Calculated properties

## BaSi4O9 [P321]
r²SCAN results
mean linear expansion coefficient α at 100 K: 2.3 ppm/°C
mean linear expansion coefficient α at 200 K: 3.6 ppm/°C
mean linear expansion coefficient α at 300 K: 4.7 ppm/°C
mean linear expansion coefficient α at 400 K: 5.4 ppm/°C
mean linear expansion coefficient α at 500 K: 5.8 ppm/°C
mean linear expansion coefficient α at 700 K: 6.3 ppm/°C

## AgCuAl2Te4 [I-4]
r2SCAN+rVV10 results
mean linear expansion coefficient α at 100 K: 4.5 ppm/°C
mean linear expansion coefficient α at 200 K: 7.1 ppm/°C
mean linear expansion coefficient α at 300 K: 7.9 ppm/°C
mean linear expansion coefficient α at 400 K: 8.2 ppm/°C
mean linear expansion coefficient α at 500 K: 8.4 ppm/°C
mean linear expansion coefficient α at 700 K: 8.5 ppm/°C

## half-Heusler TaRuSb
r²SCAN results
mean linear expansion coefficient α at 100 K: 3.7 ppm/°C
mean linear expansion coefficient α at 200 K: 5.3 ppm/°C
mean linear expansion coefficient α at 300 K: 5.7 ppm/°C
mean linear expansion coefficient α at 400 K: 5.9 ppm/°C
mean linear expansion coefficient α at 500 K: 6.0 ppm/°C
mean linear expansion coefficient α at 700 K: 6.0 ppm/°C

## orthorhombic TiP$_{2}$ (titanium diphosphide) [Pnma, #62]
r²SCAN results
mean linear expansion coefficient α at 100 K: 3.8 ppm/°C
mean linear expansion coefficient α at 200 K: 8.5 ppm/°C
mean linear expansion coefficient α at 300 K: 10.1 ppm/°C
mean linear expansion coefficient α at 400 K: 10.8 ppm/°C
mean linear expansion coefficient α at 500 K: 11.2 ppm/°C
mean linear expansion coefficient α at 700 K: 11.5 ppm/°C

## monoclinic Sr$_{2}$TaN$_{3}$ [C2/c, #15]
r²SCAN results
mean linear expansion coefficient α at 100 K: 6.7 ppm/°C
mean linear expansion coefficient α at 200 K: 9.0 ppm/°C
mean linear expansion coefficient α at 300 K: 9.9 ppm/°C
mean linear expansion coefficient α at 400 K: 10.3 ppm/°C
mean linear expansion coefficient α at 500 K: 10.6 ppm/°C
mean linear expansion coefficient α at 700 K: 10.8 ppm/°C

## double perovskite Y$_{2}$CoMnO$_{6}$
r2SCAN+U results
mean linear expansion coefficient α at 100 K: 3.1 ppm/°C
mean linear expansion coefficient α at 200 K: 6.3 ppm/°C
mean linear expansion coefficient α at 300 K: 8.0 ppm/°C
mean linear expansion coefficient α at 400 K: 8.8 ppm/°C
mean linear expansion coefficient α at 500 K: 9.2 ppm/°C
mean linear expansion coefficient α at 700 K: 9.6 ppm/°C

## zinc-blende aluminum phosphide
r²SCAN results
mean linear expansion coefficient α at 1000 K: 4.8 ppm/°C
mean linear expansion coefficient α at 1300 K: 4.9 ppm/°C

## rock-salt nickel oxide
r2SCAN+U results
mean linear expansion coefficient α at 1000 K: 11.9 ppm/°C
mean linear expansion coefficient α at 1300 K: 12.0 ppm/°C